First-principles data

- AlNb6W (Cmmm, no. 65): r2SCAN+SOC volume 17.4 Å3/atom
- AgCu2I4 (P-42m, no. 111), biaxial ε_∥ = +2.4%, (001) plane: PBEsol (remark: doubtful: the average over energy may be far from the value at the Fermi level itself, and can even change the other way) DOS within ~0.2 eV of E_F 0.719 states/eV per atom